First-principles data

According to TASK, the (110) surface plane of wolframite-type ZnMoO4 (7.2 Å film) has an ionization energy of 8.20 eV.
At the HSE06+D3(BJ) level, a two-dimensional crystal of PdF4 [Cmce] (1 layer) shows an ionization energy of 10.69 eV.